## Pd6GeSi2 (space group #189)
DFT (r2SCAN) results
L*: 79
CIELAB a* (+ red, − green): -3
b* value: -1
chroma (C*ab): 3

## Sc2CH2 (space group #164)
DFT (r2SCAN) results
L*: 70
CIELAB a* (+ red, − green): -11
b* value: 10
chroma (C*ab): 15

## Y3NbPd12 (space group #123)
DFT (r2SCAN) results
L*: 77
CIELAB a* (+ red, − green): 4
b* value: -3
chroma (C*ab): 5

## Sc2PtCuAl4 (space group #38)
DFT (r2SCAN) results
L*: 79
CIELAB a* (+ red, − green): 0.00
b* value: 5
chroma (C*ab): 5

## WRh6Sb (space group P4/mmm)
DFT (r2SCAN) results
L*: 86
CIELAB a* (+ red, − green): 0.00
b* value: 2
chroma (C*ab): 2

## VRuAu (space group #129)
DFT (r2SCAN) results
L*: 84
CIELAB a* (+ red, − green): -1
b* value: 0.00
chroma (C*ab): 1

## Ag4Au8In (space group #25)
DFT (r2SCAN) results
L*: 90
CIELAB a* (+ red, − green): 1
b* value: 20
chroma (C*ab): 20

## Y3RhGa5 (space group #189)
DFT (r2SCAN) results
L*: 78
CIELAB a* (+ red, − green): 1
b* value: 0.00
chroma (C*ab): 1